cubic ZnS(100)/NaN₃(011̄2) was studied in r²SCAN+rVV10 with HSE06 band edges, where its VBM of ZnS relative to NaN₃ equals 1.10 eV and its CBM of ZnS relative to NaN₃ equals -0.736 eV.